Calculated properties

Q: What does r2SCAN on r2SCAN+rVV10 geometries give for intact adsorbed N2H4 on bare Si0.5Ge0.5(100), with buckled dimers (p(2×2)) (coverage 0.82 per nm²) (remark: one random arrangement of the alloy)?
A: The vacuum level with the adsorbate relative to that of the adsorbate-free surface is -0.45 eV.

Task: estimate the r2SCAN on r2SCAN+rVV10 geometries result for reacted HBr (split into Br (with no bond to the surface) and H (on O)) on AlN(0001), with OH on three in four of the top Al atoms and H2O on the rest (coverage 1.00 per nm²) (remark: the slab has an unscreened polarization field; the surface is metastable, as it has a lower form; other products may be lower).
Answer: vacuum level with the adsorbate relative to that of the adsorbate-free surface 1.07 eV

Q: What does r2SCAN on r2SCAN+rVV10 geometries give for the adsorbed product of the step WF6 → WF5* + F* on bare InP(110) (coverage 0.68 per nm²) (remark: the product may have lower forms)?
A: The vacuum level with the adsorbate relative to that of the adsorbate-free surface is 0.70 eV.

Q: What does r2SCAN on r2SCAN+rVV10 geometries give for intact adsorbed MoO2Cl2 on clean In₀.₅Ga₀.₅As(110) (coverage 0.69 per nm²) (remark: the alloy is an ordered stand-in)?
A: The vacuum level with the adsorbate relative to that of the adsorbate-free surface is 0.33 eV.

Task: estimate the r2SCAN on r2SCAN+rVV10 geometries result for reacted Ti(OiPr)4 (split into C9H21O3Ti (on O and Zr) and C3H7O (on Zr)) on bare monoclinic ZrO2(-111) (coverage 0.56 per nm²) (remark: other products may be lower).
Answer: vacuum level with the adsorbate relative to that of the adsorbate-free surface -0.80 eV

Task: estimate the r2SCAN on r2SCAN+rVV10 geometries result for intact adsorbed ZrCl4 on clean GaN(10-10) (coverage 1.01 per nm²).
Answer: vacuum level with the adsorbate relative to that of the adsorbate-free surface 0.26 eV

Task: estimate the r2SCAN on r2SCAN+rVV10 geometries result for the adsorbed product of the step O-H* + O-Ti(NMe2)3* → (O)2Ti(NMe2)2* + HNMe2 (earlier: Ti(NMe2)4 binds at O-H and loses NMe2 as HNMe2) on hexagonal La₂O₃(0001) hydroxylated to 10.0 OH groups/nm² (coverage 0.83 per nm²) (remark: one of several forms of this termination; the surface is metastable, as it has a lower form; the product may have lower forms).
Answer: vacuum level with the adsorbate relative to that of the adsorbate-free surface 0.24 eV

Q: What does r2SCAN on r2SCAN+rVV10 geometries give for the adsorbed product of the step TiCl3* → TiCl2* + Cl* (earlier: TiCl4 dissociates at its bond to Cl) on bare m-HfO₂(-111) surface (coverage 0.76 per nm²) (remark: the product may have lower forms)?
A: The vacuum level with the adsorbate relative to that of the adsorbate-free surface is 0.64 eV.

Task: estimate the r2SCAN on r2SCAN+rVV10 geometries result for intact adsorbed ZnEt2 on hydroxylated (0001) slab of wurtzite ZnO (bridging OH: 5.6 nm⁻²) (coverage 0.92 per nm²) (remark: the slab has an unscreened polarization field; at best metastable, as a reacted form is lower; a bond of the surface opens).
Answer: vacuum level with the adsorbate relative to that of the adsorbate-free surface 0.83 eV

Task: estimate the r2SCAN on r2SCAN+rVV10 geometries result for intact adsorbed HfCp(NMe2)3 on (101)-oriented α-cristobalite SiO₂ with surface concentrations of 2.4 × 10¹⁴ OSi(CH3)3/cm² and 2.4 × 10¹⁴ OH/cm² (coverage 0.61 per nm²) (remark: one of several forms of this termination).
Answer: vacuum level with the adsorbate relative to that of the adsorbate-free surface 0.09 eV

Q: What does r2SCAN on r2SCAN+rVV10 geometries give for the adsorbed product of the step O-W(NtBu)2(NMe2)* + H2O → O-W(NtBu)2(OH)* + HNMe2 (earlier: W(NtBu)2(NMe2)2 binds at O-H and loses NMe2 as HNMe2) on amorphous InGaZnO4 with 6.9 OH per nm² (coverage 0.86 per nm²) (remark: one small patch, and a learned potential made the glass; the surface is metastable, as it has a lower form; the product may have lower forms)?
A: The vacuum level with the adsorbate relative to that of the adsorbate-free surface is -0.55 eV.